Calculated properties

We ran PBEsol on Cu5 supported on Si(100)-2×1 saturated with OH and H (one of each per dimer, all OH on the same side of the row) (lowest total energy among the structures sampled, no cluster-surface reaction) (remark: the same calculation in r2SCAN+rVV10 missed its lab check; an atom lies within the surface; may include a change of the surface itself; includes the cost of raising sunken adatoms to the surface; rests on an intact structure that is metastable against reacting with the surface) and found that its energy to detach one atom as an isolated adatom is 0.49 eV. When Rh4 cluster adsorbed on clean alpha-MoO3(010) (lowest total energy among the structures sampled, no cluster-surface reaction) is calculated with PBEsol (remark: the same calculation in r2SCAN+rVV10 missed its lab check; may include a change of the surface itself; an atom lies within the surface), the energy to detach one atom as an isolated adatom is 0.88 eV. When an Ti cluster (n = 3) deposited on α-cristobalite SiO2(101) with 4.9 Q³ (single) silanols per nm² (lowest total energy among the structures sampled, no cluster-surface reaction) is calculated with PBEsol (remark: the same calculation in r2SCAN+rVV10 missed its lab check; may include a change of the surface itself; an atom lies within the surface; rests on an intact structure that is metastable against reacting with the surface; the flat form isn't level), the energy to detach one atom as an isolated adatom is 1.67 eV. We ran RPBE on an adsorbed ruthenium cluster of 5 atoms on the clean W-terminated WC(0001) surface (lowest total energy among the structures sampled, no cluster-surface reaction) (remark: the same calculation in r2SCAN+rVV10 missed its lab check; a larger cell may hold a lower, longer shape) and found that its energy to detach one atom as an isolated adatom is 0.60 eV.